According to PET-OMat-S (machine-learned potential), PdCoSi2 (space group P21) has a mean atomic volume of 12.6 Å³ per atom.

At the DFT-PBEsol level, Sc3SiS2 (space group Immm) shows a mean atomic volume of 18.0 Å³ per atom.

At the DFT-PBEsol level, Mo2ZnMnO8 (space group P-1) (2/2 superlattice) shows a mean atomic volume of 10.8 Å³ per atom.

At the PET-OMat-S (machine-learned potential) level, Zn2Ni2SrBaSi2Ge2 (space group C222) (1/1 superlattice) shows a mean atomic volume of 19.2 Å³ per atom.